reduced-density amorphous InGaZnO4 (ρ = 4.75 g cm⁻³), O atom (bonded to 3 Ga at 1.84 to 1.92 Å), defect-free quenched configuration #7
functional: LAK on r2SCAN geometries
remark: such values missed their lab check; a learned potential made the glass
quadrupole coupling C_Q of ¹⁷O: 5.22 MHz